First-principles data

calcium lanthanum palladium phosphide (CaLaPd$_{2}$P$_{2}$) (No. 164) | r²SCAN | C$_{11}$ 190 GPa | C$_{12}$ 101 GPa | C$_{13}$ 46.4 GPa | C$_{33}$ 126 GPa | C$_{44}$ 37.9 GPa | C$_{14}$ -9.3 GPa
gahnite (zinc aluminate) | r²SCAN | C$_{11}$ 306 GPa | C$_{12}$ 166 GPa | C$_{44}$ 149 GPa; vs experiment: C11 295 GPa (spinel, single crystal, 298 K, Brillouin scattering), C12 163 GPa (spinel, single crystal, 298 K, Brillouin scattering), C44 139 GPa (spinel, single crystal, 298 K, Brillouin scattering)
CaTiO(PO$_{4}$) (No. 15) | r2SCAN+U | C$_{44}$ 40.3 GPa | C$_{55}$ 69.1 GPa | C$_{66}$ 27.0 GPa | C$_{15}$ 26.3 GPa | C$_{25}$ -0.2 GPa | C$_{35}$ -22.2 GPa
calcium ruthenium arsenide (CaRu$_{2}$As$_{2}$) (No. 139) | r²SCAN | C$_{11}$ 234 GPa | C$_{12}$ 91.3 GPa | C$_{13}$ 58.6 GPa | C$_{33}$ 119 GPa | C$_{44}$ 42.8 GPa | C$_{66}$ 102 GPa
barium palladium germanide (Ba$_{3}$Pd$_{2}$Ge$_{4}$) (No. 12) | r²SCAN | C$_{11}$ 81.4 GPa | C$_{12}$ 40.0 GPa | C$_{13}$ 36.7 GPa | C$_{22}$ 87.3 GPa | C$_{23}$ 45.0 GPa | C$_{33}$ 84.3 GPa
bismuth niobate (BiNbO$_{4}$) (No. 88) | r²SCAN (remark: elastically unstable) | C$_{16}$ -47.9 GPa
C$_{16}$H$_{24}$Br$_{2}$O$_{8}$ (No. 2) | r2SCAN+rVV10 | C$_{44}$ 8.7 GPa | C$_{55}$ 8.0 GPa | C$_{66}$ 7.9 GPa | C$_{14}$ 2.2 GPa | C$_{15}$ 2.1 GPa | C$_{16}$ 2.6 GPa
copper nickel telluride (CuNiTe$_{3}$) (No. 36) | r²SCAN | C$_{11}$ 117 GPa | C$_{12}$ 36.2 GPa | C$_{13}$ 43.9 GPa | C$_{22}$ 110 GPa | C$_{23}$ 43.3 GPa | C$_{33}$ 99.2 GPa